Task: estimate the PBEsol result for TiAl2 in Cmmm.
Answer: lowest zone-center optical phonon frequency (negative if imaginary) 221.0 cm-1

Task: estimate the PBEsol result for rhombohedral Bi in R-3m (-0.75% biaxial strain in the (0001) plane) (remark: doubtful: the k-mesh, or the interpolation on it, may be too coarse).
Answer: density of electronic states g(E) within roughly 0.2 eV on either side of the Fermi level 0.053 states/eV per atom